[PBE0-D3(BJ)/SMD//B3LYP-D4] OH⁻-mediated Sc–N bond scission in the ScN model cluster ScF2(H2O)-NHSc(OH)2(H2O) in water, 3 extra explicit H2O, [etchant] = 1 M, hydrolysis pathway (remark: this method missed its lab check; includes the metal's uptake of water; the metal may hold too few waters; forms with a further bridge, which can be much lower, were left out): Gibbs energy of the reactant complex relative to the separated reactants (25 °C) = -83.8 kJ/mol, Gibbs energy of the transition state relative to the separated reactants (Sc-N breaks and H transfer, 25 °C) = -34.4 kJ/mol, Gibbs energy of the product complex relative to the separated reactants (25 °C) = -139.0 kJ/mol
[LAK on r2SCAN geometries] a-GaZnO (Ga:Zn = 1:5), O atom (bonded to 1 Ga and 3 Zn; to 1 Ga and 2 Zn without the defect; 2.94 Å from the defect) at an O vacancy holding two H (charge 0; as two H on metals; the missing O was bonded to 1 Ga and 3 Zn; nearest metals Ga at 1.8 Å, Zn at 2.0 Å, Zn at 2.7 Å, Zn at 2.8 Å and Zn at 3.1 Å) (remark: such values missed their lab check; a learned potential made the glass; the sign means little, as η is near 1): quadrupole coupling C_Q of ¹⁷O = 2.17 MHz
[DFT-PBEsol] single Al adatom at an A-type step on Al(111) with In in every other edge site (remark: the same calculation in r2SCAN+rVV10 missed its lab check on metal adatoms; the adatom is metastable, as it's lower once it enters or rearranges the surface; the added element's arrangement is assumed): adsorption energy at the step's foot, from the free atom (negative if bound) = -3.517 eV
[r2SCAN+rVV10] clean InAs(110) surface, etch step (*As)2(*AsCl)InCl → the surface without it + InCl(g) (InCl leaving; once the site has reacted with 1 Cl2), 1.57 nm² surface cell (remark: it's only for a move to another site; other bonds change too; the saddle covers only part of the step; the saddle may be that of another motion): zero-point correction to the activation barrier = -0.04 eV
[PBEsol on r2SCAN geometries] HfC [Fm-3m, No. 225], vacancy-assisted rhodium migration, substitutional on the Hf site, paired with a Hf vacancy, chemical potentials limited by the elemental phases or spontaneous vacancy formation, competing compounds neglected (remark: the same calculation in r2SCAN missed its lab check; a lower path may be missing; diffusion in real samples may be far faster): activation energy of diffusion with equilibrium vacancies (Hf-rich) = 11.20 eV, activation energy of diffusion with equilibrium vacancies (C-rich) = 9.98 eV
[DD-r2SCAN] wurtzite GaN, Ge_Ga–v_Ga complex, spin-polarized, total moment 3 μB at charge state +1 and 2 μB at charge state 0 (remark: the spin is unsure; the carrier changes its orbital on the way; from an extrapolated curve; such barriers missed their lab check, and real ones can be far lower): classical capture barrier from the configuration-coordinate curves (hole capture at charge 0) = 0.19 eV
[dielectric-dependent range-separated hybrid r2SCAN] cadmium–nitrogen-vacancy complex, with cadmium on the boron sublattice, in a free-standing hexagonal BN monolayer (remark: the conduction band edge is a weakly bound state; such values missed their lab check): transition level below conduction band (+1/0) = 6.91 eV, transition level below conduction band (0/-1) = 1.70 eV
[r2SCAN+rVV10] perovskite-phase NaTaO3, (110)-oriented film under 0% biaxial strain, space group P-1 (remark: not checked against measurements): effective coordination number of Ta = 6, largest displacement of Ta from its ideal site = 0.00 Å, largest displacement of O from its ideal site = 0.43 Å
[DFT (LDA)] BaTiO3-based perovskite alloy with 6 Nd on the Ba sublattice and 6 Al on the Ti sublattice per 8 formula units, one quasi-random cell, stress-free, space group Ama2, pseudocubic axes a ≤ b ≤ c, single domain at 0 K and fixed strain (remark: not checked against measurements): permittivity between fields of ±1 MV/cm (along a) = 34.0, polarization induced by 1 MV/cm (along a) = 2.92 μC/cm², energy density stored at 1 MV/cm (along a) = 1.46 J/cm³
[DFT-PBEsol] polar orthorhombic Hf0.5Zr0.5O2 (space group Pca2_1) with 3.12% of the cations replaced by Mg and 6.25% by Ta, zero stress, single Zr15Hf14Ta2MgO64 SQS cell, homogeneous polarization switching with polar and spacer layers interchanged (remark: not checked against measurements; another path to the same state is lower): switching barrier = 86.0 meV per formula unit
[ωB97M-V//ωB97X-D3(BJ)] gas-phase ligand exchange Hf(N(CH3)2)3Cp + SiH2Cl2 → Hf(N(CH3)2)2CpCl + SiH2ClN(CH3)2 (remark: not checked against measurements): activation enthalpy at 298 K (from separated reactants, singlet path) = -4.4 kJ/mol
[HSE06 ΔSCF on r2SCAN+rVV10 geometries] Si(100)-p(2×2) (clean, buckled dimers), surface Si atom (bonded to 3 Si, and to Mo of the adsorbate; 0.4 Å below the adsorbate-free surface's top heavy atom) beside reacted MoO2Cl2 (split into ClMoO2 (on Si) and Cl (on Si)), adsorbed at an areal density of 0.85/nm² (remark: its lab check passed, but had no case like this; other products may be lower): core-level Si 2p3/2 binding energy (from the vacuum level of the adsorbate-free surface, calibrated to one measured line) = 104.04 eV, core-level Si 2p3/2 binding-energy shift (relative to the substrate's own line) = -0.25 eV
[r2SCAN on r2SCAN+rVV10 geometries] clean TiN(100) surface, surface Ti atom (bonded to 5 N, and to Si of the adsorbate; level with the adsorbate-free surface's top heavy atom) beside reacted SiMe2Cl2 (split into C2H6ClSi (on Ti) and Cl (on Ti)), adsorbed at an areal density of 0.86/nm² (remark: other products may be lower): Bader charge of Ti (ground state) = 1.79 e, Bader charge of Ti (with the core hole, counting its charge) = 1.41 e
[transition-state theory on rev-vdW-DF2 with r2SCAN+rVV10's prefactor] a single H adatom on bare NiAl(110) (remark: the same calculation in r2SCAN+rVV10 missed its lab check on barriers): rate per path of hopping in the second easiest direction (25 °C) = 41 s⁻¹, rate per path of hopping in the second easiest direction (100 °C) = 8300 s⁻¹, rate per path of hopping in the second easiest direction (250 °C) = 3.6e+06 s⁻¹, rate per path of hopping in the second easiest direction (400 °C) = 1.1e+08 s⁻¹
[r2SCAN+rVV10] β-Si3N4(0001) covered with NH2 (6.0 nm⁻²) and NH (6.0 nm⁻²), band of the antisymmetric Si-N stretch of NH bonded to two Si (one mode per cell) at the reacting site before the step Ru(chd)(CO)3 → Ru(chd)(CO)2* + CO (chd = 1,3-cyclohexadiene), cell area 1.5 nm²: mean length of the stretching bonds = 1.709 Å, Cartesian force constant between the bond's two atoms (along the bond) = 20.4 eV/Å²
[DFT-r2SCAN] HfO2 [Pca2_1, No. 29], C_O–Zr_Hf complex, C1-symmetric defect at the 4-fold O site, q = +1: bond length C-O (at the defect) = 1.448 Å, net spin moment = 1 μB